DFT results

* CaPdAs2O6 (space group R3): DFT (PBEsol) (remark: doubtful) static refractive index n(0) averaged over directions 2.280
* Ta$_{6}$VCr$_{2}$Co$_{3}$ (space group Immm, orthorhombic): DFT (PBEsol) lowest optical phonon frequency at Γ (imaginary shown as negative) 95.40 cm^-1
* TiMoN (space group P4/nmm, tetragonal): DFT (r2SCAN) density of states within about 0.2 eV of the Fermi energy 0.557 states/eV per atom
* Sr2AlBiO6 (space group I4/m): AK13 (remark: doubtful) orientationally averaged effective hole mass (harmonic average) 1.450 m_e